Simulation summary

Task: estimate the r²SCAN+rVV10 result for Ba2O6PbTi (P4/mmm) (remark: doubtful: it includes the strain energy of another functional's geometry).
Answer: heat of formation -2.74 eV/atom

Task: estimate the SCAN result for V4C2InSn (P-6m2) (remark: doubtful: it includes the strain energy of another functional's geometry).
Answer: heat of formation -0.42 eV/atom

Task: estimate the r2SCAN result for ClNSr2 (Fd-3m).
Answer: heat of formation -1.66 eV/atom

Task: estimate the RPA@r²SCAN result for Sr2CN2H2 (P-3m1).
Answer: heat of formation -0.76 eV/atom